CuAlTe2 in I-42d, at 1.5 GPa by rVV10 -> average volume per atom 27.9 Å³ per atom
AgNb2 in Fmmm by HSE06 -> polycrystalline transverse sound velocity 2.437 km s⁻¹, Debye temperature (elastic) 312.8 K
Cr4Pd in Fmmm, on the lattice of V4Pd by PBEsol -> density of states N(E) averaged over approximately E_F ± 0.2 eV 1.181 states/eV per atom
β-cristobalite silicon(IV) oxide in I-42d, uniaxial [100] strain of +2% by RS-DDH -> theoretical VBM–CBM gap 10.12 eV [measured: unstrained SiO2 (quartz, P3121): band gap 9.0 eV (approximate)]
Cs2PbCl6 (caesium hexachloroplumbate(IV)) in P-3m1 by HISS+SOC (remark: without LO-TO splitting) -> ω_max(Γ) 292 cm^-1
In3Ga2As2Bi3 in R3m by PBEsol -> enthalpy of formation -0.02 eV/atom
AuV in Pmma by HSE06 -> frequency of the lowest Γ-point optical mode (negative values denote imaginary frequencies) 67.59 cm^-1
ordered MgS0.8Se0.2 in R3m by PBEsol+D3 -> enthalpy of formation -1.45 eV/atom